Calculated properties

According to r2SCAN+rVV10//rev-vdW-DF2, atomic O adlayer on W(110) (in-plane cell area 1.14 nm²) (remark: the surface itself rearranges; lies above a mixture of thinner and denser layers in rev-vdW-DF2; may be far too high, as forms that rebuild the surface were set aside) has a mean formation energy per adsorbate at 15.8 per nm², against O$_{2}$(g) of -3.89 eV.

At the rev-vdW-DF2 level, the reaction acac* + NH3* → Hacac* + NH2* on Mo(321) (Hacac: acetylacetone (enol), acac: acetylacetonate) shows a nitrogen-hydrogen distance in the activated complex (bond being broken) of 1.39 angstrom, a r(O···H) of the newly forming bond in the transition structure of 1.21 angstrom, a magnitude of the imaginary frequency at the transition state in the rigid-slab approximation of 1189 cm^-1, a Bader charge on the adsorbate in the transition state (net) of -1.77 e and a zero-point energy correction to the forward activation energy of -0.12 eV.

At the r2SCAN level, an In atom (neighbours O at 2.05, 2.07, 2.19, 2.19 and 2.35 Å; nearest metal In at 3.21 Å; 2.08 Å from the defect) at an O vacancy (charge +2; the missing O was bonded to 1 In and 2 Ga; nearest metals In at 2.1 Å, Ga at 2.6 Å, Ga at 2.7 Å, Zn at 3.2 Å and In at 3.3 Å) in amorphous In-Ga-Zn oxide (In:Ga:Zn = 2:1:1) (remark: such values missed their lab check, which had only other elements; a learned potential made the glass) shows a ¹¹⁵In quadrupolar coupling constant C_Q of -358 MHz and a η (EFG) of 0.87.

At the PBEsol level, O replacing N in the TiN(111)/m-HfO$_{2}$(001)/TiN(111) MIM stack (in the electrode, 3.5 Å from interface 1, coordinated by 6 Ti, 6.3×10¹³ cm⁻²) (remark: one site in one model; the oxide holds a little charge at the Fermi level; only its sign was checked against measurements) shows a shift of the metal/oxide barrier for electrons (positive toward higher effective work function) of -0.01 eV.

At the G0W0@r2SCAN + r2SCAN relaxation energies level, a substitutional P impurity at the O site in N$_{2}$OSi$_{2}$ [Cmc2$_{1}$] (remark: the host's gap may be too narrow; not converged with the cell's size; not checked against measurements) shows a (+1/0) donor level above the valence band of 1.71 eV and a (0/-1) acceptor level above the valence band of 3.64 eV.

At the rev-vdW-DF2//r2SCAN+rVV10 level, the reaction HCl(g) → HCl(surface, split or whole) on rearranged form of amorphous Si3N4 with NH2 and NH, after adsorbing 0.9 HCl per nm² (1.16 nm² cell) (remark: not checked against measurements; a rebuilt layer, which a real surface needn't reach; its edge-sharing tetrahedra may be unusually reactive; one patch of a glass that a learned potential made) shows an integral reaction energy at this coverage, averaged from zero coverage of -2.11 eV.

According to r2SCAN, an O atom (bonded to 2 In, 1 Ga and 1 Zn; 2.85 Å from the defect) at an O vacancy (charge +2; the missing O was bonded to 2 In and 1 Ga; nearest metals Ga at 1.9 Å, In at 2.4 Å, In at 2.6 Å, Ga at 3.5 Å and Ga at 3.5 Å) in amorphous InGaZnO4 (cooled at 270 K/ps) (remark: such values missed their lab check; a learned potential made the glass) has a C_Q (e²qQ/h) of ¹⁷O of 3.79 MHz and a η (EFG) of 0.36.

At the HSE06 ΔSCF on r2SCAN geometries level, amorphous In-Ga oxide (In:Ga = 3:1) (defect-free, quenched sample 3) (remark: such values missed their lab check; a learned potential made the glass) shows a change in the site-averaged binding-energy spacing ΔE$_{B}$(O 1s − In 3d) on going from crystalline In$_{2}$O$_{3}$ to the sample of -0.09 eV and a shift in mean XPS binding energy difference (O 1s − Ga 2p), referenced to crystalline β-phase Ga$_{2}$O$_{3}$ of -0.36 eV.